Ta4Mo3 in #139 | MACE-MPA-0 (machine-learned potential) | elastic constant C44: 50.61 GPa | Poisson's ratio (Hill average): 0.368 | longitudinal speed of sound in a polycrystal: 5.060 km/s | transverse speed of sound in a polycrystal: 2.311 km/s | elastic Debye temperature: 301.4 K
NbNi6Sn in #123 | DFT (PBEsol) | lowest optical phonon at the zone centre (negative if imaginary): 122.5 cm⁻¹